Calculated properties

formula; symmetry; functional; principal component of the electric field gradient at the titanium site [×10²¹ V/m²]; asymmetry parameter η of the Ti EFG tensor; Ti quadrupolar coupling magnitude [MHz]; highest Ti NQR frequency [MHz]; principal component of the electric field gradient at the selenium site [×10²¹ V/m²]; asymmetry parameter η of the Se EFG tensor
Li4TiSe4; I-42m; DFT-r2SCAN; 0.63; 0.00; 3.79; 0.812; 0.66; 0.44